Simulation summary

IrLiSn4 [No. 140], relaxed using the r2SCAN functional | r2SCAN meta-GGA | product ρλ of resistivity and mean free path (constant mean free path, along a): 69.6 ×10⁻¹⁶ Ω m² | product ρλ of resistivity and mean free path (constant mean free path, along c): 21.7 ×10⁻¹⁶ Ω m² | product ρλ of resistivity and mean free path (constant mean free path, from the conductivity's mean over directions): 40.1 ×10⁻¹⁶ Ω m²